## ScSb$_{3}$SeTe$_{5}$, ultrathin sheet
GGA-PBEsol results
average distance from each atom to its closest neighbor: 2.874 Å
height difference Δz between the highest and lowest atoms: 7.326 Å
lattice parameter along the a axis: 4.143 Å
unit-cell edge length b: 7.238 Å
mean distance between the scandium site and the 6 closest atoms: 2.923 Å

## LaAuAl$_{3}$ in I4mm, #107, in the LaCuAl$_{3}$ lattice
GGA-PBE results
average distance from each atom to its closest neighbor: 2.639 Å
mean distance between the gold site and the 5 closest atoms: 2.519 Å